Computed values

Crystal & Case & Functional & Remark & Result \\
\hline
bare Ru(0001) & reaction [C4H10O3P]H* + HfI4 → [C4H10O3P]HfI3* + HI at a full inhibitor layer of butylphosphonic acid (bound by BuPO3H2 → PC4H10O3* + ½ H2; 5.7 per nm²), 1.57 nm² cell, gas at 10 Pa & transition-state theory on optB88-vdW//r2SCAN+rVV10 & not checked against measurements; from a constrained structure, not a true saddle; the reference layer relaxed to a lower form; with estimated vibrations & k$_{B}$ T² d ln k/dT for the reaction from the adsorbed state at 250 °C 4.14 eV; log10 of the rate constant from the adsorbed state in s⁻¹ at 250 °C -27.5; log10 of the reactive sticking probability at 250 °C -38.4 \\
NH$_{2}$/NH-terminated amorphous Si$_{3}$N$_{4}$ (4.3 NH$_{2}$/nm², 4.3 NH/nm²) & reaction N-H* + MoCp2H2 → N-MoH2(C5H5)* + CpH (MoCp2H2 = bis(cyclopentadienyl)dihydridomolybdenum) at a full inhibitor layer of acetylacetone (enol) (bound by Hacac + NH2* → C5H7O2* + NH3; 3.4 per nm²), less one molecule per cell,, 1.16 nm² surface unit cell, gas-phase pressure of 10 Pa & transition-state theory on HSE06-D3(BJ)//r2SCAN+rVV10 & not checked against measurements; a spectator ligand has slipped on or left its metal; its edge-sharing tetrahedra may be unusually reactive; one patch of a glass that a learned potential made; the slab has a lower form; with estimated vibrations & k$_{B}$ T² d ln k/dT for the reaction from the adsorbed state at 250 °C 3.52 eV; log10 of the rate constant from the adsorbed state in s⁻¹ at 250 °C -22.4; base-10 logarithm of the reverse rate coefficient in s⁻¹ at 250 °C 12.4; log10 of the reactive sticking probability at 250 °C -33.1 \\
a-Al$_{2}$O$_{3}$ slab with 7.2 surface OH per nm² & reaction Mo(CO)6 → Mo(CO)5* + CO at a full inhibitor layer of trichloro(propyl)silane (bound by Si(nPr)Cl3 + H* → SiC3H7Cl2* + HCl; 2.7 per nm²), 1.11 nm² surface unit cell, gas-phase pressure of 10 Pa & transition-state theory on r2SCAN+rVV10 & not checked against measurements; a higher saddle may lie on the way; one patch of a glass that a learned potential made; the slab has a lower form; with estimated vibrations & k$_{B}$ T² d ln k/dT for the reaction from the adsorbed state at 250 °C 3.56 eV; log10 of the frequency factor for reaction of the adsorbed molecule in s⁻¹ at 250 °C 12.3; log10 of the rate constant from the adsorbed state in s⁻¹ at 250 °C -22.0; base-10 logarithm of the reverse rate coefficient in s⁻¹ at 250 °C 9.1; log10 of the reactive sticking probability at 250 °C -32.6 \\
clean (110) facet of W & reaction Ru(EtCp)2 → C14H17Ru* + H* (by C-H scission; Ru(EtCp)2 = bis(ethylcyclopentadienyl)ruthenium) at a full inhibitor layer of pyridine (bound by pyridine → C5H4N* + ½ H2; 4.7 per nm²), 1.48 nm² surface unit cell, gas-phase pressure of 10 Pa & transition-state theory on rev-vdW-DF2//r2SCAN+rVV10 & not checked against measurements; the inhibitors move aside, over an unknown barrier; with estimated vibrations & k$_{B}$ T² d ln k/dT for the reaction from the adsorbed state at 250 °C 1.90 eV; log10 of the rate constant from the adsorbed state in s⁻¹ at 250 °C -5.7; base-10 logarithm of the reverse rate coefficient in s⁻¹ at 250 °C 6.6; log10 of the reactive sticking probability at 250 °C -18.8 \\
clean (111) facet of Cu & reaction [C4H10N]* + HfCp(NMe2)3 → NMe2* + [C4H10N]Hf(C5H5)(NMe2)2 (HfCp(NMe2)3 = (cyclopentadienyl)tris(dimethylamido)hafnium) at a full inhibitor layer of butylamine (bound by BuNH2 → C4H10N* + ½ H2; 6.1 per nm²), 1.48 nm² surface unit cell, gas-phase pressure of 10 Pa & transition-state theory on r2SCAN+rVV10 & not checked against measurements; a surface atom is drawn up, over an unknown barrier; an inhibitor lifts off the surface, over an unknown barrier; from a constrained structure, not a true saddle; with estimated vibrations & k$_{B}$ T² d ln k/dT for the reaction from the adsorbed state at 250 °C 3.12 eV; log10 of the frequency factor for reaction of the adsorbed molecule in s⁻¹ at 250 °C 12.7; log10 of the rate constant from the adsorbed state in s⁻¹ at 250 °C -17.3; log10 of the reactive sticking probability at 250 °C -32.9 \\
a-SiO$_{2}$ slab with 4.1 surface OH per nm² & reaction O-H* + HfCp2Me2 → O-Hf(C5H5)2Me* + CH4 (HfCp2Me2 = bis(cyclopentadienyl)dimethylhafnium) at a full inhibitor layer of trimethoxy(propyl)silane (bound by Si(nPr)(OMe)3 + H* → SiC5H13O2* + CH4O; 2.8 per nm²), less one molecule per cell,, 1.45 nm² surface unit cell, gas-phase pressure of 10 Pa & transition-state theory on rev-vdW-DF2//r2SCAN+rVV10 & not checked against measurements; one patch of a glass that a learned potential made; the slab has a lower form; with estimated vibrations & k$_{B}$ T² d ln k/dT for the reaction from the adsorbed state at 250 °C 0.95 eV; log10 of the rate constant from the adsorbed state in s⁻¹ at 250 °C 1.7; base-10 logarithm of the reverse rate coefficient in s⁻¹ at 250 °C -12.2; E$_{a}$ for desorption of the gaseous product (Arrhenius, 250 °C) 0.19 eV; log10 of the desorption rate constant of the gaseous product in s⁻¹ at 250 °C 10.7; log10 of the reactive sticking probability at 250 °C -10.3 \\
bare TiN(100) & reaction [C2H5O]* + MoCl5 → Cl* + [C2H5O]MoCl4 at a full inhibitor layer of ethanol (bound by EtOH → C2H5O* + ½ H2; 6.7 per nm²), 1.78 nm² cell, gas at 10 Pa & transition-state theory on rev-vdW-DF2//r2SCAN+rVV10 & not checked against measurements; each molecule is taken to wait as the bound ion; from a constrained structure, not a true saddle; the adsorbed precursor is ionized, so this holds only at about one per cell; with estimated vibrations & k$_{B}$ T² d ln k/dT for the reaction from the adsorbed state at 400 °C 2.21 eV; log10 of the rate constant from the adsorbed state in s⁻¹ at 400 °C -5.7 \\
amorphous TiO2 with 4.1 OH per nm² & reaction MoCl5 → MoCl4* + Cl* at a full inhibitor layer of acetic acid (bound by AcOH + OH* → C2H3O2* + H2O; 4.1 per nm²), 1.46 nm² cell, gas at 10 Pa & transition-state theory on HSE06-D3(BJ)//r2SCAN+rVV10 & not checked against measurements; one patch of a glass that a learned potential made; with estimated vibrations & k$_{B}$ T² d ln k/dT for the reaction from the adsorbed state at 400 °C 0.71 eV; log10 of the rate constant from the adsorbed state in s⁻¹ at 400 °C 7.9; base-10 logarithm of the reverse rate coefficient in s⁻¹ at 400 °C 11.1; log10 of the forward turnover frequency in s⁻¹ at 400 °C, neglecting the reverse reaction 1.2 \\
clean (110) facet of Mo & reaction [C2H5S]* + Mo(CO)6 → [C2H5S]Mo(CO)5* + CO at a full inhibitor layer of ethanethiol (bound by EtSH → C2H5S* + ½ H2; 5.9 per nm²), 1.54 nm² surface unit cell, gas-phase pressure of 10 Pa & transition-state theory on optB88-vdW//r2SCAN+rVV10 & not checked against measurements; from a constrained structure, not a true saddle; with estimated vibrations & k$_{B}$ T² d ln k/dT for the reaction from the adsorbed state at 250 °C 4.05 eV; log10 of the rate constant from the adsorbed state in s⁻¹ at 250 °C -30.0; log10 of the reactive sticking probability at 250 °C -42.0 \\
a-HfO$_{2}$ slab with 6.7 surface OH per nm² & reaction O-H* + Hf(NMe2)4 → O-Hf(NMe2)3* + HNMe2 (Hf(NMe2)4 = tetrakis(dimethylamido)hafnium) at a full inhibitor layer of (diethylamino)trimethylsilane (bound by SiMe3(NEt2) + H* → SiC3H9* + C4H11N; 2.5 per nm²), less one molecule per cell,, 1.19 nm² surface unit cell, gas-phase pressure of 10 Pa & transition-state theory on ωB97M-V//r2SCAN+rVV10 & not checked against measurements; from a constrained structure, not a true saddle; one patch of a glass that a learned potential made; the top may be a constrained point on the way into the layer; with estimated vibrations & k$_{B}$ T² d ln k/dT for the reaction from the adsorbed state at 250 °C 0.20 eV; log10 of the rate constant from the adsorbed state in s⁻¹ at 250 °C 10.2; base-10 logarithm of the reverse rate coefficient in s⁻¹ at 250 °C 9.3; log10 of the reactive sticking probability at 250 °C 0.0 \\
amorphous WO$_{3}$ surface bearing 4.1 OH groups per square nanometer, a model of the native oxide on W metal & reaction [C4H9S]* + MoO2Cl2 → Cl* + [C4H9S]MoO2Cl at a full inhibitor layer of butanethiol (bound by BuSH + OH* → C4H9S* + H2O; 4.1 per nm²), 1.46 nm² surface unit cell, gas-phase pressure of 10 Pa & transition-state theory on HSE06-D3(BJ)//r2SCAN+rVV10 & not checked against measurements; from a constrained structure, not a true saddle; one patch of a glass that a learned potential made; with estimated vibrations & k$_{B}$ T² d ln k/dT for the reaction from the adsorbed state at 400 °C 1.24 eV; log10 of the rate constant from the adsorbed state in s⁻¹ at 400 °C 3.9; base-10 logarithm of the reverse rate coefficient in s⁻¹ at 400 °C 5.5; log10 of the reactive sticking probability at 400 °C -7.5 \\